Computed values

Calculations on 1T-CrTe2 (space group P-3m1) with rev-vdW-DF2 yield a volume per atom of 25.3 Å3/atom.
Calculations on rhombohedral MnCuCl3 (space group R-3, no. 148) with r²SCAN+U+rVV10 yield a crystal elongation from the Wulff construction of 1, an equilibrium crystal shape (ECS) flatness of 2.68, a Wulff area ratio A_{hkl}/A_total for the dominant form of 53 %, a weighted surface energy of the Wulff shape of 0.26 J m-2, a 5 nm particle formation energy of -1.143 eV per atom and a Wulff shape sphericity Ψ of 0.79.
With DFT (LDA), we obtain for hexagonal MoZnN2 (space group P6_3mc, no. 186) (compare: mixture) a V0 (LDA) of 10.12 Å3/atom and a LDA formation energy of -0.630 eV per atom.
Calculations on Ba2UO5 (space group C2/c) with DFT (r2SCAN) yield a bulk modulus of 90 GPa.
Calculations on monoclinic In3PdSr2 (space group Cm, no. 8) with DFT (r2SCAN) yield a volume per atom of 27.7 Å3/atom.
Calculations on the (011) facet of orthorhombic Zr6C2O (space group Pnnm, no. 58) with BEEF-vdW, on RPBE's structures yield a H adsorption energy (BEEF-vdW) of -1.02 eV.
Calculations on rhombohedral AlCd2BiO6 (space group R3, no. 146) with r²SCAN+rVV10 yield a formation energy per atom of -1.72 eV per atom.
With DFT (r2SCAN), we obtain for Cd16Be7MoO24 (space group Pm) a mass density of 6.45 g cm⁻³, an energy relative to the most stable decomposition products of 139 meV/atom, a cohesive energy per atom of 4.10 eV per atom and a density of states at the Fermi energy of 0.05 per eV per atom.
With RPBE, we obtain for monoclinic Ge5SbTe7 (space group Cm, no. 8) (remark: on (001)) a double-layer capacitance (RPBE) of 13.8 μF/cm² and a potential of zero charge (RPBE) of -0.01 V.
Calculations on the (001) facet of orthorhombic SnNi3 (space group Pmmn, no. 59) (slab: large) with DFT (r2SCAN) yield an oxygen adsorption energy calculated with the r²SCAN functional of 0.33 eV.
With DFT (r2SCAN), we obtain for the (30-31) facet of hexagonal Zn3Pt2Gd (space group P6/mmm, no. 191) a surface energy γ of 1.41 J m-2.
With DFT (r2SCAN), we obtain for the (103) facet of orthorhombic Mg5SrGe2 (space group Immm, no. 71) a surface energy γ of 0.71 J m-2.